{"formula": "Cs3RbPb4Br12", "sg": "No. 6", "xc": "r2SCAN", "average high-frequency dielectric constant": 3.649, "orientationally averaged refractive index in the long-wavelength limit": 1.910}